Computed values

Ba3P [P6_3/mcm, No. 193] / GGA-PBEsol / density of states within about 0.2 eV of the Fermi level: 1.258 states/eV per atom
CoVO4 [Cmmm] / LDA / density of states within about 0.2 eV of the Fermi level: 0.544 states/eV per atom
RuPdZn2 [Pmm2, No. 25], +0.5% biaxial strain in the (010) plane / LDA / density of states within about 0.2 eV of the Fermi level: 0.720 states/eV per atom / mean Fermi velocity: 3.614 10⁵ m/s / energy relative to the unstrained cell: 0.508 meV/atom / mean in-plane stress, positive in tension: 1.391 GPa
SrMgNb2O6 [P4/mmm] / RPBE / density of states within about 0.2 eV of the Fermi level: 0.313 states/eV per atom
MnSe, sheet / GGA-PBE (remark: not the ground state) / density of states within about 0.2 eV of the Fermi level: 0.469 states/eV per atom / spin polarisation near the Fermi level: 35.28 % / largest spin moment on one atom: 1.519 μB
purple plague (AuAl2), -1.6% uniaxial strain along [001] / GGA-PBEsol / density of states within about 0.2 eV of the Fermi level: 0.300 states/eV per atom / mean Fermi velocity: 10.95 10⁵ m/s / energy relative to the unstrained cell: 1.079 meV/atom / uniaxial stress, positive in tension: -1.270 GPa
HfWN2 [P-6m2, No. 187] / WC / density of states within about 0.2 eV of the Fermi level: 0.183 states/eV per atom / mean Fermi velocity: 2.764 10⁵ m/s
HfVNb2N4 [Pmm2, No. 25], on the lattice of HfTiNb2N4 / r²SCAN / density of states within about 0.2 eV of the Fermi level: 0.429 states/eV per atom
TiGeS2Se2, sheet / MS2 (remark: doubtful) / density of states within about 0.2 eV of the Fermi level: 0.142 states/eV per atom
RbGaCuN2 [P-4m2, No. 115] / PBE+D3(BJ)+SOC / density of states within about 0.2 eV of the Fermi level: 0.780 states/eV per atom
Cu6AlGa [Pmm2], at 10 GPa / GGA-PBEsol / density of states within about 0.2 eV of the Fermi level: 0.297 states/eV per atom
RuMo [P3m1, No. 156] / LDA / density of states within about 0.2 eV of the Fermi level: 0.902 states/eV per atom
Li6NBi [P-6m2, No. 187], on the lattice of Li6NSb / LDA / density of states within about 0.2 eV of the Fermi level: 0.053 states/eV per atom
CaZrCd4Sb4 [P2/m, No. 10] / RPBE (remark: doubtful) / density of states within about 0.2 eV of the Fermi level: 0.365 states/eV per atom
CrB-type CuZr / GGA-PBE / density of states within about 0.2 eV of the Fermi level: 0.951 states/eV per atom / mean Fermi velocity: 2.357 10⁵ m/s
ordered Ba0.5Sr0.5RuO3 [P4/mmm, No. 123] / r²SCAN+rVV10 / density of states within about 0.2 eV of the Fermi level: 0.248 states/eV per atom / spin polarisation near the Fermi level: -61.43 %
ordered Sn0.375Si0.125Ge0.5 [P3m1, No. 156], +0.5% biaxial strain in the (0001) plane / PBE+D3+SOC / density of states within about 0.2 eV of the Fermi level: 0.081 states/eV per atom
Ag6InAu [P4/mmm, No. 123] / LDA / density of states within about 0.2 eV of the Fermi level: 0.262 states/eV per atom
HgSiBi2 [P3m1, No. 156], at 4.5 GPa / r²SCAN / density of states within about 0.2 eV of the Fermi level: 0.465 states/eV per atom / mean Fermi velocity: 5.085 10⁵ m/s
TiIrPd2Si4 [Pm, No. 6], -2% biaxial strain in the (001) plane / GGA-PBEsol / density of states within about 0.2 eV of the Fermi level: 0.295 states/eV per atom / energy relative to the unstrained cell: 10.38 meV/atom / mean in-plane stress, positive in tension: -5.573 GPa
BaSrZrNbO6 [P4mm, No. 99], +1.2% biaxial strain in the (100) plane / LDA / density of states within about 0.2 eV of the Fermi level: 0.229 states/eV per atom
InBBi2 [R3m, No. 160], on the lattice of InBSb2 / r²SCAN / density of states within about 0.2 eV of the Fermi level: 0.206 states/eV per atom / mean Fermi velocity: 5.156 10⁵ m/s
W2PtNi [Pmmm, No. 47], +1% biaxial strain in the (001) plane / GGA-PBE / density of states within about 0.2 eV of the Fermi level: 0.822 states/eV per atom / mean Fermi velocity: 3.482 10⁵ m/s / energy relative to the unstrained cell: 5.201 meV/atom / mean in-plane stress, positive in tension: 5.546 GPa
RbCu4S3 [P4/mmm, No. 123], +5.4% shear strain between [110] and [001] / GGA-PBE / density of states within about 0.2 eV of the Fermi level: 0.519 states/eV per atom / energy relative to the unstrained cell: 3.097 meV/atom / shear stress: 1.001 GPa